Computed values

## Li₂MnFeO₄ (lithium manganese iron oxide) (space group P2)
GGA-PBEsol results
net spin moment: 0.00 Bohr magnetons per atom